Calculated properties

Compound  Case  Theory  Remark  (+2/+1) charge transition level above the VBM of orthorhombic Hf₀.₅Zr₀.₅O₂ [eV]  (+1/0) charge transition level above the VBM of orthorhombic Hf₀.₅Zr₀.₅O₂ [eV]
an O vacancy near the interface of orthorhombic Hf0.5Zr0.5O2(100) on amorphous Al2O3  0.8 Å into the orthorhombic Hf0.5Zr0.5O2 from interface 1, at a site bonded to 1 Al + 1 Hf + 1 Zr  HISS  one site in one model; the same calculation in HSE06 missed its lab check  5.18  5.34